uncovered (110) face of molybdenum, surface Mo atom (bonded to 10 Mo, and to 2 C of the adsorbate; 0.1 Å above the adsorbate-free surface's top heavy atom) beside intact adsorbed aniline, coverage 0.89 × 10¹⁴ cm⁻²; r²SCAN ΔSCF on r²SCAN+rVV10 geometries (remark: its lab check passed, but had no case like this); molybdenum 3d5/2 electron binding energy below the Fermi level after calibration against a single experimental peak: 227.81 eV; Mo 3d5/2 CLS relative to the substrate component: -0.09 eV; Mo 3d5/2 initial-state shift vs. the substrate line: 0.02 eV; final-state contribution to the Mo 3d5/2 core-level shift relative to the substrate peak: -0.11 eV